{"formula": "clinocervantite (antimony dioxide)", "case": "(001)-oriented surface, 11.7 Å thick film", "xc": "SevenNet-0 (machine-learned potential)", "surface formation energy [J m⁻²]": 1.19}